compound  functional  remark  adsorption energy relative to the free atom (negative = bound) [eV]
a single Mn adatom on Au(111) under 3% of biaxial compression  RPBE  the same calculation in r2SCAN+rVV10 missed its lab check on metal adatoms; the adatom is metastable, as it's lower once it enters or rearranges the surface  -2.286
a single In adatom on Si(100)-(2×1), with one H on each dimer atom  r²SCAN+rVV10  this method missed its lab check on metal adatoms; may depend on the cell and k-mesh  -1.093
single Zn adatom on clean GaAs(110)  GGA-PBEsol  the same calculation in r2SCAN+rVV10 missed its lab check on metal adatoms  -0.974
one Au adatom on strained Cu(110) (ε_xx = ε_yy = +3%)  r²SCAN+rVV10  this method missed its lab check on metal adatoms  -4.093
isolated Ga adatom on TiN(111) with O adsorbed at full coverage on the would-be N sites of the next layer  rev-vdW-DF2  the same calculation in r2SCAN+rVV10 missed its lab check on metal adatoms; an idealized termination  -2.786
single adsorbed Al atom on Al(111) surface-alloyed with Ag to 25% of the top layer  RPBE  the same calculation in r2SCAN+rVV10 missed its lab check on metal adatoms; the added element's arrangement is assumed  -2.287
Sn/wurtzite ZnO(10-10) (single adatom, bare surface)  rev-vdW-DF2  the same calculation in r2SCAN+rVV10 missed its lab check on metal adatoms; the adatom is metastable, as it's lower once it enters or rearranges the surface  -2.737
a single In adatom on W(100)  RPBE  the same calculation in r2SCAN+rVV10 missed its lab check on metal adatoms  -3.042
single adsorbed Co atom on Co(0001) surface-alloyed with Ga to 25% of the top layer  r²SCAN+rVV10  this method missed its lab check on metal adatoms; the added element's arrangement is assumed  -3.486
one adsorbed Cl atom on an Pd(111) substrate  r²SCAN+rVV10  not checked against measurements; the slab's magnetism may be an artefact  -3.461
individual silver atom adsorbed on the (111) surface of platinum under an equibiaxial compressive strain of 1.5%  r²SCAN+rVV10  this method missed its lab check on metal adatoms; the program warned about an electronic state  -3.001
Al/1T-PtSe2 monolayer (single adatom)  GGA-PBEsol  the same calculation in r2SCAN+rVV10 missed its lab check on metal adatoms  -2.250
Au₁ on 3% biaxially strained (tensile) graphene  GGA-PBEsol  the same calculation in r2SCAN+rVV10 missed its lab check on metal adatoms  -0.491
C_1 on monolayer WS2  r²SCAN+rVV10  not checked against measurements  -1.749
one adsorbed Mg atom on an Re(0001) substrate  GGA-PBEsol  the same calculation in r2SCAN+rVV10 missed its lab check on metal adatoms  -2.441
individual nickel atom adsorbed on the (111) surface of iridium under an equibiaxial compressive strain of 3%  r²SCAN+rVV10  this method missed its lab check on metal adatoms  -3.985
one adsorbed Nb atom on an Ru(10-10) substrate  RPBE  the same calculation in r2SCAN+rVV10 missed its lab check on metal adatoms; the program warned about an electronic state; the slab's magnetism may be an artefact  -6.603
a single Pd adatom on Rh(111)  r²SCAN+rVV10  this method missed its lab check on metal adatoms; the slab's magnetism may be an artefact  -3.708
single W adatom on Ta(110) with 0.25 ML Ti substituted into the top layer  r²SCAN+rVV10  this method missed its lab check on metal adatoms; the slab's magnetism may be an artefact; the added element's arrangement is assumed  -6.404
individual antimony atom on otherwise adsorbate-free NiSi(010) (Pnma indexing, smallest lattice constant b)  rev-vdW-DF2  not checked against measurements; probably depends on the cell's size; the thin slab distorts; the surface is metastable, as it has a lower form  -3.832
P/1T-HfS2 monolayer (single adatom)  GGA-PBEsol  not checked against measurements  -1.678
single Co adatom on Mo(110) with 0.25 ML Sb substituted into the top layer  r²SCAN+rVV10  this method missed its lab check on metal adatoms; the adatom is metastable, as it's lower once it enters or rearranges the surface; functionals disagree on its spin; the added element's arrangement is assumed  -3.520
single W adatom on bare WC(0001), ending in W  RPBE  the same calculation in r2SCAN+rVV10 missed its lab check on metal adatoms  -5.650
a single Mo adatom on monolayer h-BN under 1.5% of biaxial tension  GGA-PBEsol  the same calculation in r2SCAN+rVV10 missed its lab check on metal adatoms; the program warned about an electronic state  -0.177
single Sn adatom on clean MgO(100)  HSE06+D3(BJ)//r²SCAN+rVV10  the same calculation in r2SCAN+rVV10 missed its lab check on metal adatoms; D3's coefficients switch near this geometry  -1.568
one adsorbed In atom on an Zn(0001) substrate  RPBE  the same calculation in r2SCAN+rVV10 missed its lab check on metal adatoms  -1.343